- 4H-SiC, Rh interstitial (Rh_i), most stable configuration of each charge state: DD-r2SCAN (remark: the spin is unsure; not checked against measurements) relaxation volume (charge +1, Fermi level at the valence band top) 14.9 Å³, relaxation volume (charge +1, Fermi level at the conduction band bottom) 15.3 Å³, slope of the formation energy with tensile biaxial strain in the (001) plane (charge +1, Fermi level at the valence band top) -473 meV/%, slope of the formation energy with tensile strain under uniaxial stress along [100] (charge +1, Fermi level at the valence band top) -189 meV/%